formula; system; functional; remark; quadrupole coupling C_Q of ⁶⁷Zn [MHz]; field-gradient asymmetry η
a-InGaZnO4 at a low density of 5.53 g/cm³; "Zn atom (with a share of the trapped electrons; neighbours O at 1.96, 2.06 and 2.12 Å; nearest metal Ga at 2.55 Å; 1.65 Å from the defect) at an O vacancy (charge 0; the missing O was bonded to 2 In, 1 Ga and 1 Zn; nearest metals Ga at 1.4 Å, Zn at 1.6 Å, In at 2.5 Å, In at 2.9 Å and Ga at 3.1 Å)"; LAK on r2SCAN geometries; "such values missed their lab check; a learned potential made the glass"; 18.9; 0.73